## MnPd₃Al₄(1 1 0) surface (space group P4/mmm, No. 123), 4.2 Å slab
r²SCAN+SOC results
electronic density of states near the Fermi level (within about 0.2 eV): 0.369 states/eV per atom
highest spin moment of any atom: 3.710 μ_B
maximum absolute local orbital moment: 0.006 μ_B

## KNaSn₂Cl₆ (space group R3, No. 146), neutral Sn vacancy (V_Sn) (3-fold site), 30-atom supercell
r2SCAN results
mean outward NN displacement Δr around the defect: 0.772 angstrom
largest host-atom relaxation distance: 2.291 angstrom